First-principles data

crystal & space group & system & method & remark & result \\
\hline
Ru(acac)2(CO)2 adsorbed on Ru(0001) precovered with 23.9 B per nm² & - & 1.59 nm² cell, acac: acetylacetonate & rev-vdW-DF2 & the surface itself rearranges; the search may have missed a lower arrangement of the layer & shortest bond from adsorbate O to surface B 1.44 Å; shortest bond from adsorbate C to surface B 1.56 Å; longest C-C bond length within the adsorbate 1.51 Å; longest Ru-O bond length within the adsorbate 2.23 Å; longest C-O bond length within the adsorbate 1.38 Å; longest Ru-C bond length within the adsorbate 1.93 Å \\
HCHO/RuAl(110) with mixed Al/Ru termination & - & - & detailed balance with unit sticking on rev-vdW-DF2 & this method missed its lab check on binding energies & log10 of the desorption rate constant in s⁻¹ (200 °C) -0.7; log10 of the desorption rate constant in s⁻¹ (300 °C) 2.4; log10 of the desorption rate constant in s⁻¹ (400 °C) 4.6 \\
monoclinic HfO$_2$($\bar{1}$11) after chlorination, with terminal and bridging Cl densities of 2.3 and 6.9 per nm² & - & recoil ejection of O from the surface, O recoil at polar 50° from the outward normal, random open azimuth, O 2.20 Å below the topmost atom with 3 bonds to surface Hf atoms, 1.31 nm² slab cell, 0 K & r²SCAN molecular dynamics & not checked against measurements; may be off, as the trajectory didn't conserve energy well; it probably has to squeeze past another atom & threshold recoil energy 13.5 eV; ratio of the threshold recoil energy to the frozen-atom removal energy 1.46 \\
zinc-blende GaP & F-43m & S on P's site next to interstitial H, charge 0, C3v symmetry, further mode above the host's phonon bands: the 2nd highest of 2, largest on a P with 4 Ga and 1 H as neighbours & r²SCAN & - & harmonic wavenumber 412 cm-1 \\